LAK on r2SCAN geometries predicts that an O atom (bonded to 2 In and 2 Zn; 2.58 Å from the defect) at an O vacancy holding one H (charge +1; as H on metal; the missing O was bonded to 1 In and 2 Zn; nearest metals Zn at 1.7 Å, Zn at 1.7 Å, Zn at 2.8 Å, In at 3.0 Å and In at 3.3 Å) in amorphous In-Ga-Zn-O (In:Ga:Zn = 1:1:4) (remark: such values missed their lab check; a learned potential made the glass; includes a lasting rearrangement of the glass) has a ¹⁷O quadrupolar coupling constant C_Q of 1.96 MHz.